According to TASK on r2SCAN geometries, Y-doped InGaZnO4 (R3m, 11.1% of In sites substituted, 1.4×10²¹ cm⁻³) (crystal with Ga and Zn in separate layers, periodic array of neutral dopants, at the undoped r2SCAN lattice, no spin-orbit coupling) (remark: the same calculation in HSE06 missed its lab check) has a theoretical doping-induced band gap change between the host-like band edges of 0.149 eV.
According to LAK on r2SCAN geometries, GaAs:Hf (F-43m, N_Hf = 3.4×10²⁰ cm⁻³, 1.56% of Ga sites) (periodic array of neutral dopants, at the undoped r2SCAN lattice, no spin-orbit coupling) (remark: the same calculation in HSE06 missed its lab check) has a theoretical doping-induced band gap change between the host-like band edges of 0.066 eV.
According to TASK on r2SCAN geometries, GaAs (F-43m) with 6.25% of the Ga atoms replaced by Hf (1.4×10²¹ cm⁻³) (periodic array of neutral dopants, at the undoped r2SCAN lattice, no spin-orbit coupling) (remark: not checked against measurements) has a theoretical doping-induced band gap change between the host-like band edges of 0.338 eV.
At the HSE06 on r2SCAN geometries level, 2H-CdS (P6₃mc) with Ga substituting for 2.78% of the Cd, 5.5×10²⁰ cm⁻³ (periodic array of neutral dopants, at the undoped r2SCAN+rVV10 lattice, no spin-orbit coupling) (remark: this method missed its lab check) shows a theoretical doping-induced band gap change between the host-like band edges of -0.121 eV.
At the r2SCAN level, Zn2SnO4 (P4122) with 12.5% Si substitution for Sn (1.5×10²¹ cm⁻³) (periodic array of neutral dopants, at the undoped r2SCAN lattice, no spin-orbit coupling) (remark: the same calculation in HSE06 missed its lab check; other states lie between the host-like edges) shows a theoretical doping-induced band gap change between the host-like band edges of 0.000 eV.
At the r2SCAN level, 4H-SiC (P63mc) with V on 2.78% of the C sites (1.3×10²¹ cm⁻³) (periodic array of neutral dopants, site beside 4 Si (hexagonal), at the undoped r2SCAN lattice, site symmetry m, no spin-orbit coupling) (remark: not checked against measurements; another form is close in energy, and other methods may prefer it; other states lie between the host-like edges) shows a theoretical doping-induced band gap change between the host-like band edges of 0.072 eV.
At the r2SCAN level, cubic BN (F-43m) with Si on 3.12% of the N sites (2.7×10²¹ cm⁻³) (periodic array of neutral dopants, at the undoped r2SCAN lattice, site symmetry 3m, no spin-orbit coupling) (remark: not checked against measurements; another form is close in energy, and other methods may prefer it; other states lie between the host-like edges) shows a theoretical doping-induced band gap change between the host-like band edges of 0.414 eV.
At the LAK on r2SCAN+rVV10 geometries level, HfS2, P-3m1 phase, with 2.08% of S replaced by Br (6.2 × 10^20 cm^-3) (bulk layered crystal, periodic array of neutral dopants, at the undoped r2SCAN+rVV10 lattice, no spin-orbit coupling) (remark: the same calculation in HSE06 missed its lab check) shows a theoretical doping-induced band gap change between the host-like band edges of 0.027 eV.
At the LAK on r2SCAN geometries level, MgZnO2 (Pmc21) with Zr on 6.25% of the Mg sites (1.3×10²¹ cm⁻³) (ordered alloy, periodic array of neutral dopants, at the undoped r2SCAN lattice, no spin-orbit coupling) (remark: the same calculation in HSE06 missed its lab check) shows a theoretical doping-induced band gap change between the host-like band edges of -0.025 eV.
According to LAK on r2SCAN geometries, crystalline InGaZnO4 (R3m) containing 7.7×10²⁰ cm⁻³ of substitutional B on 6.25% of the Zn positions (crystal with Ga and Zn in separate layers, periodic array of neutral dopants, at the undoped r2SCAN lattice, site symmetry m, no spin-orbit coupling) (remark: the same calculation in HSE06 missed its lab check; another form is close in energy, and other methods may prefer it) has a theoretical doping-induced band gap change between the host-like band edges of -0.014 eV.
According to r2SCAN, cubic BN (F-43m) doped with Be on 1.56% of the B sites (1.3×10²¹ cm⁻³) (periodic array of neutral dopants, at the undoped r2SCAN lattice, no spin-orbit coupling) (remark: the same calculation in HSE06 missed its lab check) has a theoretical doping-induced band gap change between the host-like band edges of -0.039 eV.
At the r2SCAN level, GaSb (F-43m) at a substitutional Pb doping level of 5.5×10²⁰ cm⁻³ (Ga-site dopant fraction x = 3.12%) (ordered neutral dopants, r2SCAN+rVV10 lattice parameters of the pristine host, spin-orbit coupling neglected) (remark: not checked against measurements; its carriers are neither clearly free nor bound) shows a theoretical doping-induced band gap change between the host-like band edges of -0.049 eV.
At the r2SCAN level, crystalline silicon (Fd-3m) with 3.9×10²⁰ cm⁻³ of indium impurities occupying 0.781% of the lattice sites (periodic array of neutral dopants, at the undoped r2SCAN lattice, no spin-orbit coupling) (remark: the same calculation in HSE06 missed its lab check) shows a theoretical doping-induced band gap change between the host-like band edges of -0.118 eV.
At the r2SCAN level, diamond (Fd-3m) with Si on 1.56% of the C sites (2.8×10²¹ cm⁻³) (periodic array of neutral dopants, at the undoped r2SCAN lattice, no spin-orbit coupling) (remark: the same calculation in HSE06 missed its lab check; other states lie between the host-like edges) shows a theoretical doping-induced band gap change between the host-like band edges of -0.167 eV.
At the r2SCAN level, AlN (hexagonal, P63mc) with 2.78% B occupancy on the Al site (1.3×10²¹ cm⁻³) (periodic array of neutral dopants, at the undoped r2SCAN lattice, no spin-orbit coupling) (remark: the same calculation in HSE06 missed its lab check) shows a theoretical doping-induced band gap change between the host-like band edges of -0.129 eV.